At the r2SCAN+rVV10 level, Cs2NiO2 in I4/mmm shows a smallest vertical gap to the next band up among states near the conduction band edge of 0.00 eV and a closest approach in energy of the top valence band to the next lower band around the VBM of 0.01 eV.

At the GGA-PBEsol level, LaC6 in P6/mmm shows a V/N of 11.0 Å^3/atom.

At the r2SCAN+D4 level, SiPCl in P3m1 shows a ΔE_f of -0.70 eV atom⁻¹.

According to r²SCAN, La3BiO4F4 in P-43m has a calculated VBM–CBM gap of 3.48 eV.

At the HSE06 level, sodium titanium nickel antimonide (NaTi2Ni3Sb3) in Imm2 shows a calculated smallest valence-to-conduction band separation at the same k-point of 1.16 eV.

According to r²SCAN, terbium chromium selenide (TbCrSe3) in Pnma (remark: 4f moments left out; the magnetic order is undecided) has a largest local moment of 2.89 μB, a saturation magnetization of 0.00 T and an energy advantage of parallel spin alignment over the best alternative arrangement of -1 meV per magnetic atom.

At the r²SCAN level, Sr2CuO2Cl2 in I4/mmm (element: O, hole: whole) shows an energy of the first peak relative to the first inflection point of 0.5 eV.

According to r2SCAN, of the electrons alone, LiAlF4 in Cmmm has a n_max − n_min of 0.026 and an optical refractive index of 1.405.

According to r2SCAN+rVV10, sodium cadmium telluride (Na6CdTe4) in P6_3mc has a static relative permittivity of 9.5.

According to an independent-particle absorption spectrum (r2SCAN, shifted to HSE06's gap), MoRbAsO6 in Ima2 has a 589 nm birefringence of 0.099, a refractive index at a wavelength of 589 nm of 2.23 and a calculated absorption onset relative to the band gap of 0.02 eV.

According to r2SCAN, of the electrons alone, at long wavelengths, ScBaO2F in P4/mmm has an optical refractive index of 1.966 and a n_max − n_min of 0.117.

At the r²SCAN level, LiTcAs in P4/nmm shows a ΔE_f of -0.46 eV atom⁻¹.